Computed values

- HgPb3Te4 [Pm-3m]: DFT (PBEsol) E_f -0.26 eV/atom